{"formula": "zinc-blende SiGe", "sg": "F-43m", "case": "H at an interstitial site, an ordered alloy, charge -1, atom: Ge with 4 Si at 2.42 to 2.63 Å, 4.2 Å from the defect", "xc": "HSE06 ΔSCF on r2SCAN geometries", "remark": "such values missed their lab check; one k-point can split like atoms by about 0.3 eV", "ΔEB(Ge 2p) relative to the perfect crystal [eV]": -0.77}
{"formula": "nitrided SiO2 on Si0.75Ge0.25(110) strained to Si", "case": "Ge atom (bonded to 4 Si at 2.35 to 2.39 Å; 2.7 Å into the Si0.75Ge0.25 from the interface) in a stack", "xc": "HSE06 ΔSCF", "remark": "atoms' shifts narrowly missed their lab check; one small model of the interface", "Ge 2p chemical shift from the average binding energy in the bulk-like region of the Si0.75Ge0.25 [eV]": -0.06}